the gas-phase ion-pair formation e⁻ + TiCl3(OMe) → TiCl3⁻ + OCH3⁺ (rearranged) + e⁻ | r²SCAN-D4//ωB97X-D3(BJ) (remark: not checked against measurements) | thermochemical threshold at 0 K: 9.76 eV
the reaction Al(N(CH3)2)I2* → Al(N(CH3)2)I* + I* on Al-terminated Al3Ti(110) | rev-vdW-DF2 (remark: this method missed its lab check) | ETS − EIS, with the adsorbed reactant as initial state: 0.06 eV | transition-state energy referenced to the vapour-phase reactant: -2.64 eV
F-substituted ZnO (P63mc, O-site dopant fraction 2.08%, dopant density 8.8×10²⁰ cm⁻³), periodic dopants in the neutral charge state, lattice vectors of the r2SCAN-relaxed undoped host, spin-orbit effects omitted | HSE06 on r²SCAN geometries (remark: this method missed its lab check) | ΔEBM (pristine host, rigid-band model, equal electron density): 1.134 eV | m*e,opt of the undoped host in the RBA at matched carrier density: 0.419 mₑ | unscreened plasma energy Ep for an equal density of conduction electrons in the frozen band structure of the undoped crystal: 1.70 eV
ZnSe(1 1 0) surface in F-43m, 18.0 Å thick slab, relaxed (1×1) surface cell, cleaved between planes 2.00 Å apart, both surfaces terminated by Zn and Se | r2SCAN (remark: on a k-mesh that may miss the band edges) | theoretical slab bandgap with surface states: 2.11 eV
Si dangling bond (backed by two N and one O) with added F near the interface of Si2N2O on Si(001), in the amorphous Si₂N₂O, 3.4 Å away from interface 2 | HISS (remark: one site in one model; the site was built around H, so may be tight; a lower structure may be missing; not checked against measurements) | passivation reaction energy ΔEr (products minus reactants, F₂ molecules as the atom reservoir, EF at mid-gap of Si): -4.11 eV | defect passivation energy with HF as the reactant and 1/2 H₂ as the byproduct (Fermi energy at the center of the silicon bandgap, negative if exothermic): -1.07 eV
gaseous AlMe2(StBu) | PBE0-D3(BJ) | permanent dipole moment: 1.72 D | highest occupied molecular orbital (HOMO) energy: -6.83 eV | theoretical E_gap (HOMO-LUMO): 6.38 eV | ZPE correction to the electronic energy: 512.3 kJ mol⁻¹ | entropy at 298 K and standard pressure: 469 J/(mol K) | harmonic wavenumber of the most intense infrared absorption: 744 cm-1
AlAs, Coᵢ | r2SCAN (remark: this charge state isn't settled) | nearest-neighbour distance dNN of Co (neighbour: As), charge 0: 2.37 Å
O₂ interstitial in amorphous InGaZnO₄ with a low mass density of 5.53 g cm⁻³, next to a void, where at charge 0 it settles as molecular O₂ in the triplet state, both O atoms lacking bonds to metal cations | r2SCAN (remark: a learned potential made the glass; not checked against measurements, and a related check on crystals missed; one site in one model; includes a lasting rearrangement of the glass) | (0/-2) transition level below the conduction band: 0.33 eV | (-1/-2) double acceptor level below the conduction band: 0.38 eV
sublimation Cu3(C5H7N2)3(s) → Cu3(C5H7N2)3(g) (C5H7N2 has SMILES Cc1cc(C)[n-]n1), molecular crystal in the P-1 structure, primitive cell of 2 formula units | r²SCAN-D4//rev-vdW-DF2 (remark: the same calculation in rev-vdW-DF2 missed its lab check on differences between like compounds) | vibrationless sublimation energy Δ_subE at 0 K: 192.5 kJ mol⁻¹ | sublimation enthalpy at 298 K from the static energy with a −2RT correction: 187.6 kJ mol⁻¹ | D4 dispersion contribution to the static sublimation energy: 108.2 kJ mol⁻¹
monoclinic (P21/c) Hf0.5Zr0.5O2 with Sr on 6.25% of the cation sites and compensating vacancies on 3.12% of the O sites, clamped to the polar phase's (001) plane at 0% biaxial strain, in its own lowest orientation, one quasi-random Hf15Zr15Sr2O62 cell | r²SCAN+rVV10 (remark: not checked against measurements) | one third of the trace of the static dielectric tensor at fixed strain: 18.6 | out-of-plane static permittivity at fixed strain, long axis along the film normal and twofold axis in plane: 16.0 | average high-frequency dielectric constant ε∞: 4.65 | minimum principal static dielectric constant (clamped, constant strain): 15.5 | intermediate principal static dielectric constant at constant strain: 20.0 | ε_max^S (static, largest principal value): 20.1
single Ru_Si defect 4.4 Å beneath the Si-terminated (111) surface of C54-TiSi₂, indexed with a < b < c | RPBE on rescaled rev-vdW-DF2 geometries (remark: the same calculation in rev-vdW-DF2 missed its lab check on pure metals; the clean surface is partly reconstructed) | formation energy of substitutional Ru on the Si site (referenced to the elemental solids): 0.95 eV
amorphous In-Ga-Zn-O (In:Ga:Zn = 3:1:1), Zn atom (neighbours O at 1.99, 1.99 and 2.00 Å; H at 1.78 Å; nearest metal In at 3.10 Å; 1.78 Å from the defect) at an O vacancy holding one H (charge +1; as H on metal; the missing O was bonded to 1 In and 3 Zn; nearest metals In at 2.0 Å, Zn at 2.1 Å, Zn at 2.2 Å, Zn at 2.7 Å and Zn at 3.2 Å) | LAK ΔSCF on r²SCAN geometries (remark: not checked against measurements; a learned potential made the glass; without the cell's charged background, about 0.2 eV higher per unit of positive charge) | core-electron binding energy shift ΔCEBE of Zn 2p from the Zn mean in the defect-free film: 0.58 eV